According to r²SCAN, O-site vacancy in 5:1 In:Ti amorphous oxide (cation atomic ratio) (remark: a learned potential made the glass; not checked against measurements; the RPA puts such levels lower in energy; single trapped electrons weren't searched, and may be lower in hybrids; leaves out sites that trap nothing; some of its traps are shallow in r2SCAN, and may ionise in a larger cell) has a transition energy E(+2/0), standard deviation over sites of 0.36 eV, a std. dev. of ε(+2/0) across sites, each charge state taken after any hop to lower energy of 0.33 eV and a SD over sites of the +2/0 charge transition level, without a site change between charge states of 0.40 eV. At the HSE06 level, H interstitial in amorphous In-Nb-O (In:Nb = 5:1) (remark: a learned potential made the glass; not checked against measurements; the RPA puts such levels lower in energy; single trapped electrons weren't searched, and may be lower in hybrids; some of its traps are shallow in r2SCAN, and may ionise in a larger cell) shows a transition energy E(+1/-1), standard deviation over sites of 0.24 eV and a std. dev. of ε(+1/-1) across sites, each charge state taken after any hop to lower energy of 0.22 eV. According to DD-PBE0, H interstitial in amorphous In-Ge-O (In:Ge = 5:1) (remark: a learned potential made the glass; not checked against measurements; some of its traps are shallow in r2SCAN, and may ionise in a larger cell) has a transition energy E(+1/-1), standard deviation over sites of 0.18 eV and a std. dev. of ε(+1/-1) across sites, each charge state taken after any hop to lower energy of 0.18 eV.